Calculations on inverse spinel NiAl2O4 (space group Imma) (start: r²SCAN) with spin-polarised G0W0 from r2SCAN yield a r²SCAN-based G₀W₀ offset of the lowest unoccupied d level above the conduction band edge of 0.00 eV. With spin-polarised G0W0 from r2SCAN, we obtain for NiTeO3 (space group Pnma) (start: r²SCAN) a r²SCAN-based G₀W₀ offset of the lowest unoccupied d level above the conduction band edge of 0.00 eV. Calculations on LiNiVO4 (space group P4122) (start: r²SCAN) with spin-polarised G0W0 from r2SCAN yield a r²SCAN-based G₀W₀ offset of the lowest unoccupied d level above the conduction band edge of 0.00 eV. With spin-polarised G0W0 from r2SCAN, we obtain for triclinic Mn2ScSbO6 (space group P1) (start: r²SCAN) a r²SCAN-based G₀W₀ offset of the lowest unoccupied d level above the conduction band edge of 1.17 eV. With spin-polarised G0W0 from r2SCAN, we obtain for Mg3CoO4 (space group Pm-3m) (start: r²SCAN) a r²SCAN-based G₀W₀ offset of the lowest unoccupied d level above the conduction band edge of 0.00 eV. With spin-polarised G0W0 from r2SCAN, we obtain for orthorhombic NiMnF8 (space group Imm2) (start: r²SCAN) a r²SCAN-based G₀W₀ offset of the lowest unoccupied d level above the conduction band edge of 0.00 eV. Calculations on Ni7MnO8 (space group Fm-3m) (start: r²SCAN) with spin-polarised G0W0 from r2SCAN yield a r²SCAN-based G₀W₀ offset of the lowest unoccupied d level above the conduction band edge of 0.00 eV.